Computed values

According to r2SCAN+SOC, a Nb_Ti center (3-fold site) in Ti2WC2 (R3m) (on 1 of 14 sublattice sites) (remark: doubtful: it includes the strain energy of another functional's geometry) has an energy of substitution of 0.4 eV.
At the HSE06 hybrid DFT level, a Ti_Y center (site 3 of 3) in ordered Mg0.5Zn1.5Y (P-3m1) (on 1 of 12 sublattice sites) shows an energy of substitution of 1.1 eV.
According to GGA-PBEsol, a Sn_V center in Ti3VC2N2 (P4/mmm) (on 1 of 4 sublattice sites) has an energy of substitution of 5.5 eV.
According to PET-MAD-S 1.6 (machine-learned potential), an In_Zn center in Mg2IrZn2 (C2/c) (on 1 of 12 sublattice sites) has an energy of substitution of 0.3 eV.
At the SevenNet-l3i5 (machine-learned potential) level, a N_O center (site 5 of 8) in ordered Mg0.125Cd0.125Zn0.75O (Pm) (on 1 of 16 sublattice sites) shows an energy of substitution of 4.3 eV.
At the r2SCAN meta-GGA level, a Pb_Nb center in rhombohedral potassium metaniobate (R3m) (on 1 of 7 sublattice sites) shows an energy of substitution of 9.2 eV.
At the SevenNet-l3i5 (machine-learned potential) level, a Hf_In center in TlSe-type In0.5Ga0.5Te (on 1 of 8 sublattice sites) (remark: doubtful: the cell's symmetry or starting geometry may have kept it from a lower structure) shows an energy of substitution of 0.7 eV.
According to PET-OMat-S (machine-learned potential), Si substituting for As in Ti4N2AsSb (P-6m2) (1 in 4) has an energy of substitution of 0.7 eV.
At the WC level, a Zn_Ni center in Sc3Ru2Ni (P4/mmm) (on 1 of 4 sublattice sites) (remark: doubtful: it includes the strain energy of another functional's geometry) shows an energy of substitution of 0.2 eV.
At the DFT-LDA level, P substituting for S (next to 2 In and 1 Sc) in ScInS3 (Cc) (1 in 18) (remark: doubtful: it includes the strain energy of another functional's geometry) shows an energy of substitution of 2.6 eV.
According to GGA-PBEsol, a Ni_Ru center in RuFeIr6 (P4/mmm) (on 1 of 4 sublattice sites) has an energy of substitution of 0.4 eV.
According to GGA-PBEsol, a Hg_In center (site 2 of 2) in NaScIn2Cl6 (R3) (on 1 of 8 sublattice sites) has an energy of substitution of 1.6 eV.
According to GGA-PBEsol, a S_As center (site 4 of 4) in Ga6AlAs7 (I-4m2) (on 1 of 14 sublattice sites) has an energy of substitution of 0.1 eV.
According to r2SCAN+rVV10, a P_O center (4-fold site) in dicalcium stannate (Pbam) (on 1 of 16 sublattice sites) has an energy of substitution of 6.4 eV.
According to MACE-MPA-0+D3(BJ) (machine-learned potential), Ga substituting for Pd in L12 Pd3Sn (Pm-3m) (1 in 24) has an energy of substitution of 0.0 eV.
According to rVV10, a Br_Cl center (site 2 of 3) in La2H2Cl3I (P3m1) (on 1 of 12 sublattice sites) has an energy of substitution of 0.4 eV.